Calculated properties

Within ωB97M-V//r2SCAN+rVV10, the reaction BuPO3H2 → O2P(OH)Bu* + H* (by O-H scission, opening one of the surface's Si-O bonds; BuPO3H2 = butylphosphonic acid) on SiOCH, modeled as methylated amorphous SiO2 with 2.8 Si-CH3 and 1.4 OH per nm² (lateral cell area: 1.45 nm²) (remark: r2SCAN+rVV10 missed its lab check on barriers; a lower path may exist; one patch of a glass that a learned potential made; the slab may have a lower form) is found to have a reaction barrier from the adsorbed state of 1.61 eV and an apparent barrier (transition state vs. separated reactants) of 0.32 eV.